Simulation summary

crystal; symmetry; theory; volume per atom [Å³ per atom]
FeBiGaO4; Imma, #74; PBE+U; 13.4